We ran LDA on Zr-doped rocksalt AlN with Zr on 6.25% of cation sites and charge-compensating cation vacancies on 2.08% (no applied stress, one SQS realization with cell contents Al44Zr3N48) (remark: the same calculation in r2SCAN+rVV10 missed its lab check) and found that its energy relative to the wurtzite phase is 143.4 meV per formula unit. We ran HSE06 on r2SCAN+rVV10 geometries on In-doped rocksalt Al0.75Sc0.25N with 12.5% of the cation sites substituted (no applied stress, one SQS realization with cell contents Al30Sc12In6N48) (remark: the same calculation in r2SCAN+rVV10 missed its lab check) and found that its energy relative to the wurtzite phase is 251.6 meV per formula unit. When Cr-doped rocksalt AlN with 4.17% of the cation sites substituted (no applied stress, one SQS realization with cell contents Al46Cr2N48) is calculated with r2SCAN (remark: the same calculation in r2SCAN+rVV10 missed its lab check), the energy relative to the wurtzite phase is 261.3 meV per formula unit. We ran LDA on sphalerite-type Al0.67Sc0.33N with Si occupying 6.25% of the cation sublattice and compensating vacancies occupying 2.08% of it (no applied stress, one SQS realization with cell contents Al28Sc16Si3N48) (remark: not checked against measurements) and found that its energy relative to the wurtzite phase is 100.5 meV per formula unit. We ran r2SCAN+rVV10 on Ca-Si co-doped h-BN-like GaN (4.17% Ca, 4.17% Si of cation sites), constrained to be planar (no applied stress, one SQS realization with cell contents Ga44Ca2Si2N48) (remark: not checked against measurements) and found that its energy relative to the wurtzite phase is 471.7 meV per formula unit. When layered hexagonal Zn0.67Mg0.33O, held flat, with Sn substituted on 2.08% of cation sites and 2.08% of cation sites left vacant for charge compensation (no applied stress, one SQS realization with cell contents Zn30Mg16SnO48) is calculated with r2SCAN+rVV10 (remark: not checked against measurements), the energy relative to the wurtzite phase is 12.1 meV per formula unit. When Mg-Hf co-doped h-BN-like GaN (16.7% Mg, 16.7% Hf of cation sites), constrained to be planar (no applied stress, one SQS realization with cell contents Ga32Mg8Hf8N48) is calculated with r2SCAN+rVV10 (remark: not checked against measurements), the energy relative to the wurtzite phase is 230.2 meV per formula unit. When zincblende GaN with 8.33% Er cation substitution (no applied stress, one SQS realization with cell contents Ga44Er4N48) is calculated with r2SCAN+rVV10 (remark: not checked against measurements), the energy relative to the wurtzite phase is 24.8 meV per formula unit. When zinc blende GaN with B on 25% of the cation sites (stress-free, one quasi-random Ga36B12N48 cell) is calculated with LDA (remark: not checked against measurements), the energy relative to the wurtzite phase is 10.7 meV per formula unit. When layered hexagonal Al0.83Sc0.17N alloyed with Gd (4.17% of the cation sublattice), flat layers imposed (no applied stress, one SQS realization with cell contents Al38Sc8Gd2N48) is calculated with r2SCAN (remark: not checked against measurements), the energy relative to the wurtzite phase is 183.3 meV per formula unit. We ran LDA on zb-Ga0.75Sc0.25N with 2.08% of the cation sites and 2.08% of the N sites left vacant for charge compensation (no applied stress, one SQS realization with cell contents Ga35Sc12N47) (remark: not checked against measurements) and found that its energy relative to the wurtzite phase is 63.0 meV per formula unit. When layered hexagonal Al0.75Sc0.25N alloyed with Ga (33.3% of the cation sublattice), flat layers imposed (no applied stress, one SQS realization with cell contents Al20Ga16Sc12N48) is calculated with r2SCAN (remark: not checked against measurements), the energy relative to the wurtzite phase is 214.0 meV per formula unit. When Sc-doped rocksalt AlN with 33.3% of the cation sites substituted (no applied stress, one SQS realization with cell contents Al32Sc16N48) is calculated with PBEsol (remark: the same calculation in r2SCAN+rVV10 missed its lab check), the energy relative to the wurtzite phase is -21.9 meV per formula unit. When Mg-Ta co-doped h-BN-like AlN (33.3% Mg, 16.7% Ta of cation sites), constrained to be planar (no applied stress, one SQS realization with cell contents Al24Mg16Ta8N48) is calculated with PBEsol (remark: not checked against measurements), the energy relative to the wurtzite phase is -31.8 meV per formula unit. When layered hexagonal (held flat) Al0.75Sc0.25N with O on 6.25% of the anion sites and compensating vacancies on 2.08% of the cation sites (stress-free, one quasi-random Al35Sc12N45O3 cell) is calculated with LDA (remark: not checked against measurements), the energy relative to the wurtzite phase is 74.4 meV per formula unit. When the layered hexagonal polymorph of AlN (kept unbuckled) with beryllium on 12.5% of the metal sites and 4.17% of the nitrogen sites vacant for charge balance (no applied stress, one SQS realization with cell contents Al42Be6N46) is calculated with HSE06 on r2SCAN+rVV10 geometries (remark: not checked against measurements), the energy relative to the wurtzite phase is 206.2 meV per formula unit.